compound, case, method, energy separation of the two lowest-lying electronic configurations found at an internuclear distance of 0.4 Å [eV], energy separation of the two lowest-lying electronic configurations found at an internuclear distance of 0.5 Å [eV], energy separation of the two lowest-lying electronic configurations found at an internuclear distance of 1 Å [eV], energy separation of the two lowest-lying electronic configurations found at an internuclear distance of 1.1 Å [eV], energy separation of the two lowest-lying electronic configurations found at an internuclear distance of 1.2 Å [eV], energy separation of the two lowest-lying electronic configurations found at an internuclear distance of 1.3 Å [eV]
isolated neutral Te–Hf atom pair, lowest electronic state found, scalar-relativistic r2SCAN, 0.08, 0.28, 0.33, 0.38, 0.05, 0.76